Simulation summary

According to r2SCAN, hexagonal Ga1 In1 O7 Zn4 in P63/mmc (uniaxial [1-100] strain of +3%) has an average lateral strain of -1.033 %.
At the HSE06 level, cubic Co2 Ge1 Sn3 in Pn-3m shows an average DOS within approximately ±0.4 eV of the Fermi level of 0.382 states/eV per atom, a highest zone-center phonon frequency of the computed cell of 235.6 cm-1 and a mixing enthalpy with respect to Fm-3m CoSn2 and Fm-3m CoGe2 of 49.59 meV/atom.
At the r2SCAN level, Lu2C3N6 in C2/m shows a density of 5.867 g/cm^3, a mean distance to the closest neighbouring atom of 1.417 Å, a unit cell dimension a of 14.06 Å, a lattice constant b of 3.677 Å, a unit cell dimension c of 5.173 Å and a conventional unit cell angle β of 95.77 deg.
At the HSE06+D3(BJ) level, hexagonal PbS2 (lead(IV) sulfide) in P63mc shows a calculated Eg of 0.77 eV.
According to PET-OMat-S (machine-learned potential), rhombohedral Be1 Mn3 O6 in R3 has a minimum optical phonon frequency ω_min at the Γ point (imaginary modes negative) of 173.9 cm-1.
According to r2SCAN+rVV10, GeBi4STe6 in P-3m1 has a unit cell dimension a of 4.302 Å, a unit cell dimension c of 24.07 Å, a density of 7.344 g/cm^3 and a mean distance to the closest neighbouring atom of 3.021 Å.
According to PET-OMAD-S (machine-learned potential), orthorhombic Al1 Cu2 in Cmmm has a minimum optical phonon frequency ω_min at the Γ point (imaginary modes negative) of 108.3 cm-1.
According to HSE06, trigonal Al2 O9 Sr3 Ti1 in P-3m1 (+1% (0001) biaxial strain, out-of-plane dimension fixed) has an average DOS within approximately ±0.4 eV of the Fermi level of 0.406 states/eV per atom, an elastic strain energy of 2.882 meV/atom and a mean biaxial stress (tension positive) of 3.978 GPa.
According to PBEsol, rhombohedral Ga2 Mg1 O6 Ti1 in R3 (in the MgAl2TiO6 lattice) (remark: without LO-TO splitting) has a highest-frequency Γ mode without LO–TO splitting of 745 cm-1.
According to HSE06, rhombohedral F6 Hg1 Mg1 Na2 in R3 (uniaxial [1-100] strain of -0.5%) has a calculated Eg of 5.03 eV.
According to rev-vdW-DF2, orthorhombic C4 Nb1 Zr3 in Pmmm has a calculated Eg of 0.00 eV.
At the MS1 level, GaAlBP3 in P3m1 shows an electron band mass of 0.42 m_e.
According to PET-OMat-S (machine-learned potential), NaCu2Ag3Cl6 in C2 has a G_Hill of 4.73 GPa, a Young's modulus E in the Hill approximation of 13.52 GPa, a highest zone-center phonon frequency of the computed cell of 224.2 cm-1, a polycrystalline Poisson's ratio ν (Hill average) of 0.429, a polycrystalline P-wave velocity of 3.173 km s⁻¹ and a transverse wave speed cT in a polycrystalline solid of 1.116 km s⁻¹.
According to PBEsol, monoclinic As1 La4 P1 Sb2 in P2/m has a compression modulus of 65 GPa.
At the PBEsol level, tetragonal Ir1 Nb2 Ni2 Ta1 in I4/mmm shows a polycrystalline P-wave velocity of 5.089 km s⁻¹, a transverse wave speed cT in a polycrystalline solid of 2.436 km s⁻¹ and a θD from elastic constants of 334.5 K.
According to r2SCAN+rVV10, Hf2WSe2Te4 in P3m1 (remark: doubtful: two programs disagree under rVV10) has a unit cell dimension c of 19.89 Å.